r2SCAN shifted to the HSE06 gap run on AgCuF6 (P312, no. 149) finished: refractive index at 589 nm (across c) = 2.50, refractive index at 589 nm (along c) = 2.72